compound  theory  remark  desorption rate constant at 200 °C, log10(k/s⁻¹)  desorption rate constant at 300 °C, log10(k/s⁻¹)  desorption rate constant at 400 °C, log10(k/s⁻¹)
cyclo[C(CH<sub>3</sub>)CH<sub>2</sub>CH<sub>2</sub>CH<sub>2</sub>CH<sub>2</sub>CH](ads) on Mo(110)  detailed balance with unit sticking on optB88-vdW//rev-vdW-DF2  the same calculation in rev-vdW-DF2 missed its lab check on binding energies  2.8  5.5  7.4